DFT results

* solid Ba(C11H21N2)2 (C11H21N2 has SMILES CC(=CC(C)=NC(C)C)[N-]C(C)C), molecular crystal, space group C2/c, Z = 2 in the primitive cell, hypothetical structure based on the Sr analogue: r2SCAN-D4//rev-vdW-DF2 (remark: the same calculation in rev-vdW-DF2 missed its lab check on differences between like compounds; melting and decomposition are ignored; this method overstates metal-organics' vapor pressures, on average over tenfold; a very soft mode may overstate the entropy and pressure) decadic logarithm of the saturation pressure p$_{sat}$ in Pa at 25 °C -2.9, decadic logarithm of the saturation pressure p$_{sat}$ in Pa at 125 °C 2.8, decadic logarithm of the saturation pressure p$_{sat}$ in Pa at 175 °C 4.6, decadic logarithm of the saturation pressure p$_{sat}$ in Pa at 225 °C 6.1, T$_{sub}$ at a vapor pressure of 1 Torr 384 K
* solid C9H20BN (SMILES [BH3-][N+]12CCCCC1CCCC2), molecular solid, orthorhombic Pnma, 4 formula units per unit cell: r2SCAN+rVV10//rev-vdW-DF2 (remark: the same calculation in rev-vdW-DF2 missed its lab check on differences between like compounds; melting and decomposition are ignored) decadic logarithm of the saturation pressure p$_{sat}$ in Pa at 25 °C -1.4, decadic logarithm of the saturation pressure p$_{sat}$ in Pa at 50 °C -0.1, decadic logarithm of the saturation pressure p$_{sat}$ in Pa at 100 °C 1.9, decadic logarithm of the saturation pressure p$_{sat}$ in Pa at 150 °C 3.4, T$_{sub}$ at a vapor pressure of 1 Torr 379 K